Computed values

With PBE, we obtain for perovskite gadolinium scandate (biaxial ε∥ = -1%, (001) plane) a longest Sc–neighbour distance in the first coordination sphere of 2.123 Å and a (001) out-of-plane strain of 0.812 %. With r2SCAN, we obtain for CaCu5 [P6/mmm] a formation energy of -0.11 eV atom⁻¹.